Computed values

[r²SCAN+D4] AgLu2CuSe4 in Pmn21, no spin: ΔH_f = -1.34 eV per atom
[DFT-r2SCAN] half-Heusler NiDySb: ΔH_f = -1.02 eV per atom
[vdW-DF3-opt2] ThCTe in C2/m: ΔH_f = -0.65 eV per atom
[DFT-r2SCAN] MgZnSe4C4N4 in P1, triclinic: ΔH_f = 0.01 eV per atom
[DFT-PBEsol] Zr3Ge in Pm-3n, cubic: ΔH_f = -0.42 eV per atom
[DFT-r2SCAN] TaV2Os in F-43m: ΔH_f = -0.36 eV per atom
[DFT-r2SCAN] ReScB4 in Cmmm, orthorhombic: ΔH_f = -0.62 eV per atom
[r²SCAN+rVV10] SnNb6As in Pm-3, cubic: ΔH_f = -0.34 eV per atom
[DFT-r2SCAN] Pt9Pd6IrP2 in Cm, monoclinic: ΔH_f = -0.19 eV per atom
[DFT-r2SCAN] Ge3F8 in C2/m, monoclinic: ΔH_f = -2.37 eV per atom
[DFT-r2SCAN] NaHg2ScO4 in P2/m: ΔH_f = -1.74 eV per atom
[DFT-r2SCAN] AuRb in P42/nmc, tetragonal: ΔH_f = -0.31 eV per atom